First-principles data

Task: estimate the r2SCAN meta-GGA result for polar orthorhombic (Pca21) HfO₂ with Gd on 6.25% of the cation sites and Ta on 6.25% of the cation sites (fully relaxed (zero stress), one Hf₂₈Gd₂Ta₂O₆₄ SQS realization, single ferroelectric domain, Voigt axes 1 ∥ long lattice vector and 3 ∥ P counted from fluorite) (remark: not checked against measurements).
Answer: stress-form piezoelectric constant (e33) -1.36 C/m2, stress-form piezoelectric constant (e31) -1.97 C/m2, stress-form piezoelectric constant (e32) -1.50 C/m2, stress-form piezoelectric constant (e15) -0.30 C/m2 and stress-form piezoelectric constant (e24) 0.67 C/m2

Q: What does DFT (PBEsol) give for polar o-Hf₀.₅Zr₀.₅O₂ with 6.25% of the cations replaced by Al and 1.56% of the O sites left vacant as compensation (coherently strained (001) film, -2% biaxial, disorder represented by one Hf₁₅Zr₁₅Al₂O₆₃ quasirandom cell, single ferroelectric domain, 1-axis long, 3-axis parallel to the fluorite-referenced polarization) (remark: not checked against measurements)?
A: The stress-form piezoelectric constant (e33) is -0.46 C/m2, the stress-form piezoelectric constant (e31) is -0.49 C/m2, the stress-form piezoelectric constant (e32) is -1.42 C/m2, the stress-form piezoelectric constant (e15) is 0.01 C/m2 and the stress-form piezoelectric constant (e24) is 1.04 C/m2.

Task: estimate the DFT-LDA result for polar orthorhombic (Pca21) Hf0.5Zr0.5O2 with La on 6.25% of the cation sites, Al on 6.25% of the cation sites and compensating vacancies on 3.12% of the O sites (stress-free, one quasi-random Hf14Zr14La2Al2O62 cell, single domain, axis 1 the long one and 3 along the polarization as counted from fluorite) (remark: not checked against measurements; the polar phase is strongly distorted).
Answer: stress-form piezoelectric constant (e33) -1.88 C/m2, stress-form piezoelectric constant (e31) 2.70 C/m2, stress-form piezoelectric constant (e32) -2.70 C/m2, stress-form piezoelectric constant (e15) 0.11 C/m2 and stress-form piezoelectric constant (e24) 1.04 C/m2